Calculated properties

free pair of neutral boron and rhenium atoms, lowest of the calculated electronic states
functional: scalar-relativistic r²SCAN
highest occupied one-electron energy level at an internuclear separation of 1.1 Å: -4.54 eV
highest occupied one-electron energy level at an internuclear separation of 1.2 Å: -4.94 eV
highest occupied one-electron energy level at an internuclear separation of 1.3 Å: -5.16 eV
highest occupied one-electron energy level at an internuclear separation of 1.4 Å: -5.27 eV
highest occupied one-electron energy level at an internuclear separation of 1.5 Å: -5.35 eV
highest occupied one-electron energy level at an internuclear separation of 1.6 Å: -5.43 eV

free pair of neutral helium and rhodium atoms, lowest of the calculated electronic states
functional: scalar-relativistic r²SCAN
highest occupied one-electron energy level at an internuclear separation of 2.2 Å: -4.61 eV
highest occupied one-electron energy level at an internuclear separation of 2.4 Å: -4.71 eV
highest occupied one-electron energy level at an internuclear separation of 2.6 Å: -4.79 eV
highest occupied one-electron energy level at an internuclear separation of 2.8 Å: -4.84 eV

free pair of neutral beryllium and chromium atoms, lowest of the calculated electronic states
functional: scalar-relativistic r²SCAN
highest occupied one-electron energy level at an internuclear separation of 0.3 Å: -4.97 eV
highest occupied one-electron energy level at an internuclear separation of 0.35 Å: -4.89 eV
highest occupied one-electron energy level at an internuclear separation of 0.4 Å: -4.51 eV
highest occupied one-electron energy level at an internuclear separation of 0.45 Å: -3.79 eV
highest occupied one-electron energy level at an internuclear separation of 0.5 Å: -3.29 eV
highest occupied one-electron energy level at an internuclear separation of 0.6 Å: -2.85 eV

free pair of neutral selenium and iodine atoms, lowest of the calculated electronic states
functional: scalar-relativistic r²SCAN
highest occupied one-electron energy level at an internuclear separation of 2.2 Å: -5.23 eV
highest occupied one-electron energy level at an internuclear separation of 2.4 Å: -5.56 eV

an isolated pair of neutral Na and Ti atoms, lowest electronic state found
functional: scalar-relativistic r²SCAN
highest occupied one-electron energy level at an internuclear separation of 2.6 Å: -2.70 eV

free pair of neutral niobium and tantalum atoms, lowest of the calculated electronic states
functional: scalar-relativistic r²SCAN
highest occupied one-electron energy level at an internuclear separation of 1.4 Å: -3.34 eV
highest occupied one-electron energy level at an internuclear separation of 1.5 Å: -2.95 eV
highest occupied one-electron energy level at an internuclear separation of 1.6 Å: -3.56 eV
highest occupied one-electron energy level at an internuclear separation of 1.8 Å: -3.40 eV
highest occupied one-electron energy level at an internuclear separation of 2 Å: -4.04 eV

an isolated pair of neutral Li and Sc atoms, lowest electronic state found
functional: scalar-relativistic r²SCAN
highest occupied one-electron energy level at an internuclear separation of 0.07 Å: -3.66 eV
highest occupied one-electron energy level at an internuclear separation of 0.1 Å: -3.83 eV
highest occupied one-electron energy level at an internuclear separation of 0.125 Å: -3.30 eV
highest occupied one-electron energy level at an internuclear separation of 0.15 Å: -2.80 eV
highest occupied one-electron energy level at an internuclear separation of 0.2 Å: -2.96 eV
highest occupied one-electron energy level at an internuclear separation of 0.25 Å: -3.33 eV

free pair of neutral calcium and manganese atoms, lowest of the calculated electronic states
functional: scalar-relativistic r²SCAN
highest occupied one-electron energy level at an internuclear separation of 0.5 Å: -2.20 eV
highest occupied one-electron energy level at an internuclear separation of 0.6 Å: -3.24 eV
highest occupied one-electron energy level at an internuclear separation of 0.7 Å: -3.43 eV
highest occupied one-electron energy level at an internuclear separation of 0.8 Å: -3.83 eV
highest occupied one-electron energy level at an internuclear separation of 0.9 Å: -5.53 eV
highest occupied one-electron energy level at an internuclear separation of 1 Å: -5.20 eV

an isolated pair of neutral Sc and Mn atoms, lowest electronic state found
functional: scalar-relativistic r²SCAN
highest occupied one-electron energy level at an internuclear separation of 1.8 Å: -3.29 eV
highest occupied one-electron energy level at an internuclear separation of 2 Å: -3.00 eV

free pair of neutral copper and niobium atoms, lowest of the calculated electronic states
functional: scalar-relativistic r²SCAN
highest occupied one-electron energy level at an internuclear separation of 2.2 Å: -4.05 eV

free pair of neutral yttrium and cadmium atoms, lowest of the calculated electronic states
functional: scalar-relativistic r²SCAN
highest occupied one-electron energy level at an internuclear separation of 2.2 Å: -3.66 eV
highest occupied one-electron energy level at an internuclear separation of 2.4 Å: -3.54 eV
highest occupied one-electron energy level at an internuclear separation of 2.6 Å: -3.37 eV
highest occupied one-electron energy level at an internuclear separation of 2.8 Å: -3.60 eV
highest occupied one-electron energy level at an internuclear separation of 3 Å: -3.50 eV

free pair of neutral aluminum and lanthanum atoms, lowest of the calculated electronic states
functional: scalar-relativistic r²SCAN
highest occupied one-electron energy level at an internuclear separation of 0.6 Å: -3.62 eV
highest occupied one-electron energy level at an internuclear separation of 0.7 Å: -4.30 eV
highest occupied one-electron energy level at an internuclear separation of 0.8 Å: -3.91 eV
highest occupied one-electron energy level at an internuclear separation of 0.9 Å: -3.73 eV
highest occupied one-electron energy level at an internuclear separation of 1 Å: -3.86 eV
highest occupied one-electron energy level at an internuclear separation of 1.1 Å: -4.06 eV

free pair of neutral krypton and thallium atoms, lowest of the calculated electronic states
functional: scalar-relativistic r²SCAN
highest occupied one-electron energy level at an internuclear separation of 1.4 Å: -2.64 eV
highest occupied one-electron energy level at an internuclear separation of 1.5 Å: -2.62 eV
highest occupied one-electron energy level at an internuclear separation of 1.6 Å: -2.59 eV
highest occupied one-electron energy level at an internuclear separation of 1.8 Å: -2.53 eV
highest occupied one-electron energy level at an internuclear separation of 2 Å: -2.52 eV
highest occupied one-electron energy level at an internuclear separation of 2.2 Å: -2.54 eV

free pair of neutral germanium and krypton atoms, lowest of the calculated electronic states
functional: scalar-relativistic r²SCAN
highest occupied one-electron energy level at an internuclear separation of 0.25 Å: -3.80 eV
highest occupied one-electron energy level at an internuclear separation of 0.3 Å: -3.27 eV
highest occupied one-electron energy level at an internuclear separation of 0.35 Å: -4.18 eV
highest occupied one-electron energy level at an internuclear separation of 0.4 Å: -6.11 eV
highest occupied one-electron energy level at an internuclear separation of 0.45 Å: -3.73 eV
highest occupied one-electron energy level at an internuclear separation of 0.5 Å: -2.88 eV

free pair of neutral vanadium and iridium atoms, lowest of the calculated electronic states
functional: scalar-relativistic r²SCAN
highest occupied one-electron energy level at an internuclear separation of 0.3 Å: -4.51 eV
highest occupied one-electron energy level at an internuclear separation of 0.35 Å: -4.95 eV
highest occupied one-electron energy level at an internuclear separation of 0.4 Å: -4.71 eV
highest occupied one-electron energy level at an internuclear separation of 0.45 Å: -3.25 eV
highest occupied one-electron energy level at an internuclear separation of 0.5 Å: -3.40 eV
highest occupied one-electron energy level at an internuclear separation of 0.6 Å: -2.82 eV

an isolated pair of neutral Ca and Co atoms, lowest electronic state found
functional: scalar-relativistic r²SCAN
highest occupied one-electron energy level at an internuclear separation of 1.8 Å: -3.42 eV
highest occupied one-electron energy level at an internuclear separation of 2 Å: -3.15 eV